Simulation summary

r²SCAN+rVV10 gives Li at an interstitial site in HfMgSe3 [Fddd, No. 70] a change of the cell's net moment with one Li atom added of 0.00 μB.